Calculated properties

c-C(CHCH)CHCHCHCH/Rh(211)
functional: r2SCAN+rVV10//rev-vdW-DF2
remark: the same calculation in rev-vdW-DF2 missed its lab check; the slab's lower magnetic state isn't used
formation energy (against CH4(g) and H2(g)): 6.26 eV

N on O's site in amorphous In-Ga-Zn oxide (In:Ga:Zn = 1:3:2), at an O site originally bonded to Ga at 1.87 Å, Ga at 1.87 Å, Ga at 1.88 Å, Fermi level at the conduction band minimum, against ½N2 and ½O2
functional: DFT (r2SCAN)
remark: a learned potential made the glass; not checked against measurements, and a related check on crystals missed; a single hole may be bound too weakly; one site in one model
formation energy (charge 0): 4.41 eV

SiH2F adsorbed on Co/Si-terminated CoSi(100)
functional: optB88-vdW//rev-vdW-DF2
remark: the same calculation in rev-vdW-DF2 missed its lab check
formation energy (against HF(g), SiH4(g) and H2(g)): -2.31 eV

HCOO adsorbate on Ru(0001) precovered with ethylcyclopentadienyl at an areal density of 1.3 nm⁻², A = 1.59 nm²
functional: rev-vdW-DF2
remark: this method missed its lab check on clean surfaces
formation energy (against H2O(g), CH4(g) and H2(g)): 0.59 eV

Ir(CH3C(O)CHC(CH2)O) adsorbed on Si-terminated IrSi(011) (axes b < a < c)
functional: rev-vdW-DF2
remark: this method missed its lab check
formation energy (against Ir(s), CH4(g), H2O(g) and H2(g)): 4.86 eV

vacant O site near the interface of the Hf₀.₅Zr₀.₅O₂/SiO₂ stack on the (001) face of Si, 0.8 Å into the amorphous SiO2 from interface 3, the second interface of SiO2 with Hf0.5Zr0.5O2, at a site bonded to 1 Hf + 1 Si + 1 Zr, Fermi level at the VBM of Si, against O2 molecules
functional: hybrid DFT (HSE06)
remark: one site in one model; not checked against measurements
formation energy (charge +1): 5.91 eV

V_O near the a-HfO₂/1L-WSe₂ interface, HfO₂ (amorphous), 3.5 Å in from interface 2, site with hafnium coordination 4, μe at the valence band top of WSe₂ (monolayer), energy referred to O₂ molecules
functional: HSE06+D3(BJ)
remark: one site in one model; not converged with the cell's size; not checked against measurements
formation energy (charge +1): 4.46 eV

H2O impurity (one molecule, intact or as two OH) in underdense amorphous InGaZnO₄ (5.24 g/cm³), mean over sites beside voids, Fermi level at the conduction band minimum, against water vapour
functional: hybrid DFT (HSE06)
remark: a learned potential made the glass; not checked against measurements, and a related check on crystals missed; without dispersion
formation energy (charge 0, as two hydroxyls): -1.03 eV
formation energy (charge 0, as a whole molecule): -0.75 eV

Mo (Im3̄m), interstitial Mo (Moᵢ), Mo-Mo dumbbell on the Mo site, approximately along ⟨22-1⟩
functional: RPBE
remark: not checked against measurements
formation energy: 7.22 eV

O_i in a-In-Ga-O (In:Ga = 1:2), at a site where it rests at charge 0 as a peroxide ion, with O bonded to Ga at 2.00 Å, In at 2.27 Å, and O bonded to Ga at 1.91 Å, Ga at 2.02 Å, Fermi level at the conduction band minimum, against ½O2
functional: DFT (r2SCAN)
remark: a learned potential made the glass; not checked against measurements, and a related check on crystals missed; one site in one model
formation energy (charge 0): 1.22 eV
formation energy (charge -2): -0.97 eV

CH₃C(CH₃)OH/W(110) adsorption system
functional: rev-vdW-DF2
remark: this method missed its lab check
formation energy (against CH4(g), H2O(g) and H2(g)): 1.51 eV

IrHCl2 adsorbed on Ir(111)
functional: r2SCAN+rVV10//rev-vdW-DF2
remark: the same calculation in rev-vdW-DF2 missed its lab check; some starts fell apart, so it may be short-lived
formation energy (against Ir(s), HCl(g) and H2(g)): -1.66 eV

cyclo[CCHCHCHCH] adsorbed on Si-terminated C49-TiSi2(021) (axes a < c < b)
functional: rev-vdW-DF2
remark: this method missed its lab check
formation energy (against CH4(g) and H2(g)): 5.45 eV

Ti(HN(CH3)2)(N(CH3)2)2(NH2)Cp adsorbed on N/Ti-terminated TiN(100)
functional: rev-vdW-DF2
remark: this method missed its lab check
formation energy (against Ti(s), CH4(g), NH3(g) and H2(g)): 7.88 eV

interstitial H near the interface of Si4O5N2 on Si(001), 1.9 Å into the amorphous Si4O5N2 from interface 2, bonded to 1 N at charge +1, bonded to 1 Si at charge -1, Fermi level at the VBM of Si, against H2 molecules
functional: DFT (r2SCAN)
remark: one site in one model; its depth differs with its charge; not checked against measurements
formation energy (charge -1): 1.65 eV

interstitial O in amorphous In-Ga-Zn oxide (In:Ga:Zn = 2:3:1), at a site where it rests at charge 0 as a peroxide ion, with O bonded to Ga at 2.06 Å, Ga at 2.24 Å, In at 2.28 Å, and O bonded to In at 2.19 Å, In at 2.45 Å, Fermi level at the conduction band minimum, against ½O2
functional: hybrid DFT (HSE06)
remark: a learned potential made the glass; not checked against measurements, and a related check on crystals missed; one site in one model
formation energy (charge 0): 0.29 eV
formation energy (charge -2): -1.04 eV

oxygen vacancy near the a-HfO₂/a-Al₂O₃ interface, with the Fermi level at the a-HfO₂ VBM and O₂ molecules as reference state, 3.1 Å into a-Al₂O₃ from interface 2, 3 aluminum neighbors
functional: hybrid DFT (HSE06)
remark: one site in one model; not checked against measurements
formation energy (charge +1): 2.63 eV
formation energy (charge 0): 6.18 eV

Cl on O's site in amorphous In-Zn oxide (In:Zn = 2:1), at an O site originally bonded to Zn at 1.87 Å, In at 2.04 Å, Zn at 2.05 Å, Fermi level at the conduction band minimum, against ½Cl2 and ½O2
functional: DFT (r2SCAN)
remark: a learned potential made the glass; not checked against measurements; one site in one model
formation energy (charge +1): 0.56 eV

OSiO on the Al-terminated (110) surface of Al₃Ti
functional: r2SCAN+rVV10//rev-vdW-DF2
remark: the same calculation in rev-vdW-DF2 missed its lab check; the surface itself rearranges
formation energy (against H2O(g), SiH4(g) and H2(g)): -2.89 eV

ScI₂ adsorbed on the Al/Sc termination of Al₃Sc(111)
functional: rev-vdW-DF2
remark: this method missed its lab check
formation energy (against Sc(s), HI(g) and H2(g)): -5.05 eV

BBB adsorbed on the Ni/Si termination of NiSi(111)
functional: optB88-vdW//rev-vdW-DF2
remark: the same calculation in rev-vdW-DF2 missed its lab check; the surface itself rearranges
formation energy (against BH3(g) and H2(g)): -1.49 eV

interstitial H near the SiO₂/Si₀.₇₅Ge₀.₂₅(110) interface, with the Si₀.₇₅Ge₀.₂₅ strained to Si, 5.2 Å into the amorphous SiO2 from interface 2, bonded to 1 O at charge +1, bonded to 1 Si at charge -1, Fermi level at the VBM of Si0.75Ge0.25, against H2 molecules
functional: hybrid DFT (HSE06)
remark: one site in one model; not checked against measurements
formation energy (charge 0): 2.38 eV

Ga on Al's site near the interface of amorphous Al2O3 on amorphous InGaZn4O7, 0.9 Å into the amorphous Al2O3 from interface 1, at a site bonded to 4 O, Fermi level at the VBM of amorphous InGaZn4O7, against α-Ga and fcc Al
functional: HISS
remark: one site in one model; a hybrid's energy for a metal is a doubtful reference; not checked against measurements
formation energy (charge 0): 2.99 eV

SiHOC(CH3)(CHC(CH3)(O)) adsorbed on Sc/Si-terminated ScSi(010) (axes c < a < b)
functional: RPBE//rev-vdW-DF2
remark: the same calculation in rev-vdW-DF2 missed its lab check; the program warned about an electronic state
formation energy (against CH4(g), H2O(g), SiH4(g) and H2(g)): 4.62 eV